- Fe7Co (Pmmm), on the lattice of Fe7Pt: DFT-HSE06 net moment 2.71 μB/atom
- BaRhSO6 (P312), +0.75% shear strain between [0001] and [11-20]: AM05 net moment 0.00 μB/atom
- Ti2MnFePd2Al2 (No. 115): DFT-PBEsol net moment 0.10 μB/atom
- MnPt3 (P4/mmm), +2.4% biaxial strain in the (001) plane: DFT-r2SCAN net moment 0.00 μB/atom; vs experimental value: unstrained MnPt3 (Cu3Au type, Pm-3m): saturation moment per atom = 1.03 μB (77 K)